Simulation summary

cyclo[C(CH₃)(NCH₃)N(CH₃)Si]* → SiC(CH₃)(NCH₃)₂* on Ru(101̄1) was studied in rev-vdW-DF2 (remark: this method missed its lab check; a pose with a barely broken bond is lower; only an estimate, as no saddle converged; further bonds break past the saddle), where its activation barrier from the adsorbed reactant equals 2.20 eV.
Within r2SCAN+rVV10//rev-vdW-DF2, *BHCl → *BCl + *H over Mo(321) (remark: the same calculation in rev-vdW-DF2 missed its lab check) is found to have an activation barrier from the adsorbed reactant of 0.29 eV.
the CH₃C(O)₂CC(CH₂)O* fragmentation step giving CH₃C(O)O* + CH₂C(C)O* on an Rh(211) slab was studied in r2SCAN+rVV10//rev-vdW-DF2 (remark: the same calculation in rev-vdW-DF2 missed its lab check; the slab's lower magnetic state isn't used), where its activation barrier from the adsorbed reactant equals 0.60 eV.